Simulation summary

Calculations on the reaction Mo((CH3)3CN)2* → Mo(CH3C(CH2)(CH3)N)((CH3)3CN)* + H* on Si-terminated hexagonal MoSi2(10-11) with optB88-vdW//rev-vdW-DF2 (remark: this method puts whole depositions too far uphill) yield a ΔEr (each adsorbed species calculated separately) of -0.34 eV.
With RPBE//rev-vdW-DF2, we obtain for the reaction SiClI2* → SiI2* + Cl* on Si-terminated tetragonal WSi2(112) (remark: not checked against measurements; a pose with a barely broken bond is lower) a ΔEr (each adsorbed species calculated separately) of -0.37 eV.
With rev-vdW-DF2, we obtain for SiCH3(ads) → CH3(ads) + Si(ads) on Mo(110) at a C precoverage of 12.5 nm⁻² (surface cell area 1.12 nm²) (remark: not checked against measurements; the surface itself rearranges; the layer rearranges into a lower form than its reference; an adsorbed state may be short-lived; the layer has a lower arrangement that the search missed; may include a further rebuilding of the surface) a ΔEr (each adsorbed species calculated separately) of -0.50 eV.
With rev-vdW-DF2, we obtain for the reaction cyclo[CCHCHCHCH]* → CHCHCHCCH* on Ru(10-11) (remark: not checked against measurements) a ΔEr (each adsorbed species calculated separately) of -0.46 eV.
With rev-vdW-DF2, we obtain for the reaction TaH2Cp2* → TaHCp2* + H* on Si-terminated TaSi2(10-12) (remark: this method puts whole depositions too far uphill) a ΔEr (each adsorbed species calculated separately) of 0.05 eV.
Calculations on the reaction O-H* + Ta(NtBu)(NMe2)3 → O-Ta(NtBu)(NMe2)2* + HNMe2 (Ta(NtBu)(NMe2)3 = (tert-butylimido)tris(dimethylamido)tantalum) on amorphous SiO2 with 4.1 OH/nm² (1.45 nm² supercell) with ωB97M-V//r2SCAN+rVV10 (remark: not checked against measurements; one patch of a glass that a learned potential made; the slab has a lower form) yield a reaction energy before product desorption, relative to the separated reactants of -2.23 eV, an overall energy change of reaction from isolated reactants to isolated products of -1.43 eV, a reaction energy between isolated reactants and isolated products, surface annealed of -1.52 eV and a byproduct desorption energy, E_des of 0.80 eV.
With RPBE//r2SCAN+rVV10, we obtain for the etch step *TiCl2 + *O + HF(g) + HF(g) → *TiCl2-F + *O-H + HF(g) (HF splitting its H-F bond over TiCl2 and O, with a second HF as the proton's relay) on surface-chlorinated rutile-type TiO2(110) with Cl areal densities of 2.6 nm⁻² (terminal) and 2.6 nm⁻² (bridging) (initial bond lengths of one Ti at the site: Ti–O 1.83, 1.84, 1.96, 2.01 Å and Ti–Cl 2.47, 2.50 Å, 1.15 nm² cell) (remark: not checked against measurements; includes the strain of a crowded layer; other bonds change too; sensitive to the slab's thickness; the product isn't quite the equation's) a ΔEr from isolated reactants to desorbed products of 0.23 eV, a final-state energy before desorption, relative to the separated reactants of -0.09 eV and a reaction energy of the product desorption step of 0.33 eV.
With optB88-vdW//r2SCAN+rVV10, we obtain for the reaction MoF6 → MoF5* + F* at a full inhibitor layer of aniline (bound by aniline → C6H6N* + ½ H2; 4.5 per nm²), less one molecule per cell, on clean TiN(100) surface (1.78 nm² supercell) (remark: not checked against measurements) a reaction energy before product desorption, relative to the separated reactants of -5.35 eV.
With rev-vdW-DF2//r2SCAN+rVV10, we obtain for the etch step *Cu + *H → CuH(g) (the Cu is an adatom, and takes H from the terrace) on Cu(100) whose terrace holds 1.0 H atoms per nm² (1.01 nm² surface cell) (remark: not checked against measurements) an energy of reaction with the products at infinite separation of 2.58 eV, a reaction energy excluding product desorption of 0.15 eV and a reaction energy of the product desorption step of 2.43 eV.
Calculations on the dissociation of adsorbed MoN(CO)3 into adsorbed Mo(CO)3 and N on Mo/N-terminated β-Mo2N(001) with r2SCAN+rVV10//rev-vdW-DF2 (remark: this method puts whole depositions too far uphill) yield a ΔEr (each adsorbed species calculated separately) of -0.24 eV.
With r2SCAN+rVV10, we obtain for the reaction N-H* + MoO2Cl2 → N-MoO2Cl* + HCl at a full inhibitor layer of CF3C2H4SH (bound by CF3C2H4SH + NH2* → C3H4SF3* + NH3; 3.4 per nm²) on non-crystalline Si3N4 with 4.3 surface NH2 and 4.3 surface NH per square nanometer (1.16 nm² supercell) (remark: not checked against measurements; its edge-sharing tetrahedra may be unusually reactive; one patch of a glass that a learned potential made; the slab has a lower form) a reaction energy before product desorption, relative to the separated reactants of 0.64 eV.
Calculations on the reaction Si-O + HF → Si-F + H-O of one molecule with one Si-O bond in amorphous SiOCN with 11% H (modelled as Si40O40N18C10H14) (at one 1.64 Å bond picked for a low product, with the attacked Si bonded to 3 O and 1 C, and the leaving O to 2 Si at an angle of 144° to the bond) with PBE0-D3(BJ) on r2SCAN+rVV10 geometries (remark: the same calculation in r2SCAN+rVV10 missed its lab check on reaction energies; the glass is a bond-switching model) yield an energy of the product minus that of the free molecule plus the empty glass of -1.26 eV.
Calculations on the SiHCH2CHCH2* → CH2CHCH2* + SiH* step on Si-terminated RhSi(011), MnP prototype, with b < a < c with RPBE//rev-vdW-DF2 (remark: not checked against measurements) yield a ΔEr (each adsorbed species calculated separately) of 0.07 eV.
Calculations on the reaction chain-C6* → CCCCC* + C* on Al/Ir-terminated IrAl(110) (chain-C6: a chain of bare carbon atoms) with RPBE//rev-vdW-DF2 (remark: not checked against measurements) yield a ΔEr (each adsorbed species calculated separately) of 0.91 eV.
Calculations on the reaction Si-Si + HF → Si-F + H-Si of one molecule with one Si-Si bond in non-crystalline SiOₓ of composition x = 1.75 (Si40O70 cell) (breaking one 2.37 Å bond picked to give a low-energy transition state, where the target Si bonds to 3 O and 1 Si and the outgoing Si to 3 O and 1 Si, making angles of 107°, 110° and 112° with the bond being broken) with rev-vdW-DF2 on r2SCAN+rVV10 geometries (remark: the same calculation in r2SCAN+rVV10 missed its lab check on reaction energies; the glass is a bond-switching model) yield an energy of the product minus that of the free molecule plus the empty glass of -1.32 eV.
Calculations on the elementary step CH3CH2CH2* → CH3CHCH2* + H* on the Si-terminated (011) surface of IrSi (axes b < a < c) with rev-vdW-DF2 (remark: not checked against measurements) yield a ΔEr (each adsorbed species calculated separately) of 0.40 eV.